Calculated properties

formula, space group, functional, result
IrRh2Pt, R-3m, GGA-PBEsol, density of states within about 0.2 eV of the Fermi energy 1.276 states/eV per atom; mean carrier speed at the Fermi energy 4.668 10⁵ m/s
ScNiZnAl, Imm2, r2SCAN+rVV10, average volume per atom 14.5 A^3/atom